Crystal & Functional & Remark & Dissociation energy at 0 K [eV] \\
\hline
gas-phase dissociation Hf(MeCp)⁺ → Hf + MeCp⁺ & ωB97M-V//ωB97X-D3(BJ) & not checked against measurements; a ground state's spin is unsure; spin-contaminated; an atom's spin-orbit lowering may be too small & 6.27 \\